Computed values

Calculations on Sn2NbSe3Te3 (space group #156) with HSE06 hybrid DFT yield an average DOS within approximately ±0.2 eV of the Fermi level of 0.347 states/eV per atom.
With rev-vdW-DF2, we obtain for Pb2SnC2 (space group #44) an atomic volume of 21.5 Å³ per atom.
Calculations on Al4MnPd5 (space group #123) with PBEsol+SOC (remark: not the ground state) yield a largest atomic spin magnetic moment of 3.903 Bohr magnetons and a magnitude of the largest atomic orbital magnetic moment of 0.013 Bohr magnetons.
With DFT (PBEsol), we obtain for GdVO3 (space group Pm-3m) (on the lattice of PrVO3) an average DOS within approximately ±0.2 eV of the Fermi level of 1.331 states/eV per atom and a DOS spin polarization near EF of -70.65 %.
Calculations on CaSn2Bi2 (space group R-3m) (-2% biaxial strain in the (10-10) plane) with r2SCAN meta-GGA yield a perpendicular strain ε⊥ along the (10-10) normal of 1.375 %.
Calculations on Sc6Ru3Ir2 (space group #71) with r2SCAN meta-GGA yield an atomic volume of 17.7 Å³ per atom.
Calculations on Zn3HgSe4 (space group #42) (Amm2 order) with HSE06 hybrid DFT yield a formation energy from the elements of -0.72 eV per atom.
With rev-vdW-DF2, we obtain for Cu3Ta13 (space group #38) an average DOS within approximately ±0.4 eV of the Fermi level of 0.905 states/eV per atom.
With vdW-DF-cx, we obtain for Cs2LuScSe4 (space group #166) a mh* (harmonic average over directions) of 0.418 m_e.
With HSE06 hybrid DFT, we obtain for PtSeTe (space group C2/m) (remark: doubtful: it includes the strain energy of another functional's geometry) a formation energy from the elements of -0.42 eV per atom.
Calculations on C6H11I3N2O (space group #14) with r2SCAN meta-GGA yield a frequency of the lowest Γ-point optical mode (negative values denote imaginary frequencies) of 10.66 cm⁻¹.
Calculations on Cu3S2Se (space group #160) with DFT (PBEsol) yield an atomic volume of 17.7 Å³ per atom.
Calculations on Sr2Zn3Ga4Si (space group #115) (-0.8% biaxial strain in the (001) plane) with DFT (PBEsol) yield an atomic volume of 19.4 Å³ per atom.
As measured, LiCrO2 (layered, R-3m) has a = 2.896, c = 14.34 Å. Calculations on layered LiCrO2 (spins ferromagnetic) with DFT (PBEsol) yield a length of lattice vector a of 2.914 Å, a unit-cell edge length c of 14.18 Å, a density of 4.345 g/cm³ and an average distance from each atom to its closest neighbor of 2.023 Å.
Calculations on GaBAs2 (space group #115) with M05-2X yield a computed Eg of 3.50 eV.
With MACE-MPA-0 (machine-learned potential), we obtain for Hf4VCrN4 (space group #8) a frequency of the lowest Γ-point optical mode (negative values denote imaginary frequencies) of 90.08 cm⁻¹.
Calculations on InMnVF6 (space group #149) with HSE06 hybrid DFT yield a largest atomic spin magnetic moment of 4.643 Bohr magnetons.
Calculations on TiMo3Se2Te6 (space group #156) (-1.5% biaxial strain in the (0001) plane, other dimensions held) with mBEEF yield a computed Eg of 0.00 eV.
Calculations on CsSe3 (space group #2) with PET-OMat-S+D3(BJ) (machine-learned potential) yield an atomic volume of 34.1 Å³ per atom.
With r2SCAN meta-GGA, we obtain for Hf2VIn (space group P4/mmm) (+0.5% biaxial strain in the (001) plane) an average DOS within approximately ±0.2 eV of the Fermi level of 0.990 states/eV per atom, a ⟨vF⟩ of 2.972 10⁵ m/s, an energy relative to the unstrained structure of 0.420 meV per atom and a ⟨σ∥⟩ (tension positive) of 0.655 GPa.
With TM, we obtain for Rh3Ni (space group #166) (on the lattice of Co3Ni) an average DOS within approximately ±0.2 eV of the Fermi level of 1.150 states/eV per atom, a ⟨vF⟩ of 4.623 10⁵ m/s, a DOS spin polarization near EF of -8.53 % and a largest atomic spin magnetic moment of 0.259 Bohr magnetons.
Calculations on C14H24N2NiO15P4 (space group #15) (+1% biaxial strain in the (001) plane) with N12-SX yield a largest atomic spin magnetic moment of 1.702 Bohr magnetons.
Calculations on C4H7I2NS2 (space group #9) (at 10 GPa) with MS-PBEl (remark: doubtful) yield an electron effective mass of 2.42 m_e.
Calculations on Mg2AgAlS4 (space group #82) with SOGGA11 yield an energy relative to the I-42m ordering of 13.64 meV per atom.